Calculated properties

trigonal Br3 K2 Rb1 (P-3m1) by HSE => calculated band gap 5.54 eV
tetragonal Cu3 Sc3 Se8 Si1 (P-4) by HSE03 => calculated band gap 2.04 eV
tetragonal Ca1 La4 Zn5 (P4/mmm), (1 0 1) facet, 10.8 Å film by HSE => calculated band gap 0.00 eV
tetragonal Cu10 In1 Sn1 Zn8 (I4/mmm) by HSE => calculated band gap 0.00 eV
monoclinic Co5 Pt2 (C2/m) by HSE => calculated band gap 0.00 eV
Cu3Si (P63/mmc) by HSEsol => calculated band gap 0.00 eV
monoclinic Al2 Cu4 Sr3 (C2/m) by HSE => calculated band gap 0.00 eV
ZnCd4Se4S (I-4) by HSE => calculated band gap 1.76 eV